DFT results

Sn$_{2}$BiSbTe$_{5}$ (space group Cm); PET-OMat-S (machine-learned potential); ΔE$_{f}$ -0.20 eV per atom
BaNi$_{3}$P$_{2}$ (space group C2/m); MS-B86bl (remark: doubtful: it includes the strain energy of another functional's geometry); ΔE$_{f}$ -0.64 eV per atom
Ba$_{3}$Ta$_{2}$TiO$_{9}$ (space group P$\bar{3}$m1); SevenNet-l3i5 (machine-learned potential); ΔE$_{f}$ -2.98 eV per atom
SrMg5In2 (space group Immm); HSE06 (remark: doubtful: it includes the strain energy of another functional's geometry); ΔE$_{f}$ -0.19 eV per atom
PtTe5 (space group Cmmm); r2SCAN; ΔE$_{f}$ -0.14 eV per atom
RuCoCu$_{2}$Al$_{5}$ (space group Imm2); PET-OMat-S (machine-learned potential); ΔE$_{f}$ -0.07 eV per atom
ZrNbO$_{4}$ (space group C2/m); MACE-MPA-0 (machine-learned potential); ΔE$_{f}$ -2.99 eV per atom
ordered GaP$_{0.8}$Sb$_{0.2}$ (space group Cm); PBEsol; ΔE$_{f}$ -0.32 eV per atom
Sc$_{3}$Ga (space group Pm$\bar{3}$m); PBEsol; ΔE$_{f}$ -0.34 eV per atom
HfNb$_{2}$Ge (space group Cmcm); r²SCAN-L (remark: doubtful: it includes the strain energy of another functional's geometry); ΔE$_{f}$ -0.43 eV per atom
Mo$_{2}$CoNi$_{2}$Si$_{4}$ (space group Imm2); vdW-DF2; ΔE$_{f}$ 0.03 eV per atom
Ta$_{4}$GaTe$_{4}$S$_{4}$ (space group F$\bar{4}$3m); LDA; ΔE$_{f}$ -0.79 eV per atom
Cd$_{2}$GeAs$_{4}$ (space group Pnma); r²SCAN+SOC; ΔE$_{f}$ -0.15 eV per atom
HfTaNb4N6 (space group P-6m2); PBEsol; ΔE$_{f}$ -1.38 eV per atom
RbInSeS (space group P2/m); PBEsol; ΔE$_{f}$ -0.86 eV per atom
Ti$_{4}$Ir$_{2}$Ru (space group P$\bar{1}$); HSE06 (remark: doubtful: it includes the strain energy of another functional's geometry); ΔE$_{f}$ -0.93 eV per atom
double perovskite Ba$_{2}$DySbO$_{6}$; r2SCAN; ΔE$_{f}$ -2.94 eV per atom
Pd$_{2}$NiAu (space group R$\bar{3}$m); MACE-MPA-0 (machine-learned potential); ΔE$_{f}$ 0.04 eV per atom
V$_{2}$WSi$_{2}$ (space group P4/mbm); N12 (remark: doubtful: it includes the strain energy of another functional's geometry); ΔE$_{f}$ -0.58 eV per atom
Sr6N2BiSb (space group Fm-3m); PET-MAD-S 1.6 (machine-learned potential); ΔE$_{f}$ -1.13 eV per atom
HfZrTi$_{2}$S$_{8}$ (space group C2/m); r²SCAN+D3(BJ); ΔE$_{f}$ -1.72 eV per atom
NbRu$_{2}$RhAl$_{2}$ (space group P4mm); r²SCAN+SOC (remark: doubtful: it includes the strain energy of another functional's geometry); ΔE$_{f}$ -0.73 eV per atom
Fe3Co2Pd (space group P4/mmm); PBEsol; ΔE$_{f}$ 0.00 eV per atom
TcP$_{3}$ (space group Pnma); vdW-DF3-opt1 (remark: doubtful: it includes the strain energy of another functional's geometry); ΔE$_{f}$ -0.49 eV per atom
Ti$_{2}$FePtSb$_{2}$ (space group I$\bar{4}$2d); PBEsol; ΔE$_{f}$ -0.73 eV per atom
Mg3Y3PtCu2 (space group P-62m); r2SCAN; ΔE$_{f}$ -0.47 eV per atom
BaAs$_{3}$ (space group C2/m); TPSS (remark: doubtful: it includes the strain energy of another functional's geometry); ΔE$_{f}$ -0.68 eV per atom
CuAu5Sn4 (space group I4); r2SCAN; ΔE$_{f}$ -0.06 eV per atom
Y$_{5}$ScNi$_{2}$Zn$_{4}$ (space group C2/m); PBEsol; ΔE$_{f}$ -0.35 eV per atom
RhGaSb (space group F$\bar{4}$3m); PBEsol; ΔE$_{f}$ -0.44 eV per atom
Ti2Fe (space group I4/mmm); LDA (remark: doubtful: it includes the strain energy of another functional's geometry); ΔE$_{f}$ -0.24 eV per atom
AgZn2Ga (space group R3m); HSE06; ΔE$_{f}$ -0.01 eV per atom